| crystal | space group | case | theory | remark | isotropic part of the ⁸⁹Y hyperfine tensor [MHz] | Y-89 axial HFCC b (A∥ = a_iso + 2b) [MHz] |
|---|---|---|---|---|---|---|
| cubic Y2O3 | Ia-3 | Zn on Y's site, charge +2, spin 3/2, on the Y site with 6 O at a mean 2.28 Å, about C3 symmetry, nucleus: Y with 6 O at 2.22 to 2.33 Å, 2.3 Å from the atom with the most spin, mean of 3 alike | HSE06 | a lower, rearranged state exists; the ground state is unsure; the isotropic part lacks core polarization | 2.16 | -0.21 |